Computed values

| formula | space group | theory | remark | result |
|---|---|---|---|---|
| ordered Sc2Te2.5Se0.5 | C2/m, no. 12 | DFT-HSE06 | - | theoretical electronic band gap 0.00 eV |
| UPtGa5 | P4/mmm, no. 123 | DFT-r2SCAN | metallic, and in good metals electrons carry most of the heat | bulk/shear modulus ratio 1.63; speed of longitudinal sound waves 4.36 km s⁻¹; vt 2.54 km s⁻¹; average elastic wave velocity vm 2.81 km s⁻¹; characteristic Debye temperature Θ 317 K; κL,min 0.75 W/m-K |
| ScMg5 | Cmmm | DFT-r2SCAN | - | volume-normalised absorption cross-section of a small spherical particle in water over 400–700 nm 14 μm²/μm³; volume-normalised absorption cross-section of a small spherical particle in water over 700–1350 nm 3.6 μm²/μm³ |
| Fe7Ni2 | P-3m1, no. 164 | DFT-r2SCAN | - | energy width ΔE of the hyperbolic window 0.00 eV; mean imaginary dielectric constant ε₂ due to interband transitions at wavelengths of 800 to 2500 nm 29 |
| Cu3Ag2Zn4 | C2/m, no. 12 | DFT-r2SCAN | - | electronic density of states at the Fermi level N(EF) 0.26 per eV per atom |
| LaCoB | P4/nmm, no. 129 | r2SCAN+rVV10 | - | shortest Co–B distance 2.00 Å; shortest La–B distance 2.94 Å |
| Mg2CoH4 | Cmcm | r2SCAN shifted to the HSE06 gap | - | refractive index n (λ → ∞) 2.69; optical dielectric constant 7.24; refractive index at a wavelength of 589 nm 3.32; optical birefringence (λ → ∞) 0.467; birefringence value (Δn) at λ = 589 nm 0.781; photon energy hν at the 1 per micron onset of direct absorption 1.75 eV |
| NaFeAlH6 | P312 | DFT-HSE06 | - | theoretical electronic band gap 3.51 eV |
| CuMn2SnCl8 | P2/m, no. 10 | r2SCAN+U | - | Fermi-level density of states g(EF) in the presence of SOC 0.27 per eV per atom |
| CaLa2PdIn3Ge2 | Amm2, no. 38 | DFT-r2SCAN | - | shortest Pd–In distance 2.86 Å; shortest In–Ge distance 2.91 Å; shortest Ca–Pd distance 3.06 Å; shortest La–Pd distance 3.11 Å |
| LiCdCl3 | P21/m, no. 11 | r2SCAN+rVV10 shifted to the HSE06 gap | - | refractive index n (λ → ∞) 1.79; optical dielectric constant 3.20; refractive index at a wavelength of 589 nm 1.82; optical birefringence (λ → ∞) 0.029; birefringence value (Δn) at λ = 589 nm 0.032; reciprocal dispersive power 40 |
| LaOF | Pnma, no. 62 | DFT-r2SCAN | - | magnitude of e²qQ/h at the O site 0.215 MHz; highest-frequency O NQR line 0.061 MHz; electric field gradient (EFG) Vzz at fluorine nuclei -0.85 ×10²¹ V/m²; EFG asymmetry (F) 0.41 |
| Cr5Ir | Cmmm, no. 65 | DFT-r2SCAN | - | Cr 3d PDOS per atom integrated over occupied states 5.0; barycentre of the filled part of the Cr 3d band referenced to the Fermi energy -2.46 eV; Ir 5d PDOS per atom integrated over occupied states 8.0; barycentre of the filled part of the Ir 5d band referenced to the Fermi energy -3.55 eV |
| Mn2PtAl | I-4m2, no. 119 | DFT-r2SCAN | metallic, and in good metals electrons carry most of the heat | bulk/shear modulus ratio 1.97; speed of longitudinal sound waves 4.85 km s⁻¹; vt 2.67 km s⁻¹; average elastic wave velocity vm 2.97 km s⁻¹; characteristic Debye temperature Θ 364 K; κL,min 0.96 W/m-K |
| NiPt5 | P-62m, no. 189 | DFT-r2SCAN | - | mean Bader charge on nickel atoms 0.55 e; mean Bader charge on platinum atoms -0.11 e |
| Rb2PbAs2O7 | C2/c | DFT-r2SCAN | - | mean Bader charge on rubidium atoms 0.88 e; mean Bader charge on lead atoms 1.54 e; mean Bader charge on arsenic atoms 2.75 e; mean Bader charge on oxygen atoms -1.26 e |
| Zr3Ru2Ir | P4/mmm, no. 123 | DFT-r2SCAN | - | worst-axis resistivity scaling figure of merit ρ0 × λ 18.6 ×10⁻¹⁶ Ω m² |
| La3Ni4Ge2Si2 | Immm | DFT-r2SCAN | - | average Bader volume per La atom 21.3 Å³; average Bader volume per Ni atom 16.1 Å³; average Bader volume per Ge atom 22.9 Å³; average Bader volume per Si atom 16.5 Å³ |
| Ti3Mo2Ga | Cmmm, no. 65 | DFT-r2SCAN | - | position of the reflectivity dip 420 nm; reflectance R(λ_dip) 52 % |
| Tl2CuHgCl6 | C2/m, no. 12 | r2SCAN+rVV10 shifted to the HSE06 gap | - | RI at 589 nm (vibration direction 44° from a) 2.11; real part of the refractive index for E ∥ b at 589 nm 2.20; n (λ = 589 nm, E at 12° to c) 2.27 |
| Li2AgNpO6 | C2/m, no. 12 | r2SCAN+SOC | Its Ag is formally divalent, but has no moment here. Opposed spins weren't tried, and may lie lower and have a far wider gap, so this state and its values may be false | valence-band spin splitting 0.00 meV; valence-band linear Rashba/Dresselhaus spin-splitting coefficient 0.00 eV Å; spin-splitting energy ΔE (CB) 0.00 meV; conduction-band spin-splitting constant α 0.00 eV Å |
| La2Ni5Ga3 | Ibam, no. 72 | DFT-r2SCAN | - | ħω_p 2.89 eV; rms electron group velocity at EF 2.81 ×10⁵ m/s; figure of merit ρ0λ 17.9 ×10⁻¹⁶ Ω m²; lowest Drude plasma frequency 2.59 eV; Drude plasma energy (maximum over directions) 3.13 eV; ρ × λ (best axis) 15.9 ×10⁻¹⁶ Ω m² |
| SrPtAl2Ge | I4mm | DFT-r2SCAN | - | volume per atom 20.1 Å³ per atom |
| WTeSe | P-6m2, no. 187 | r2SCAN+rVV10 | - | K0 46 GPa |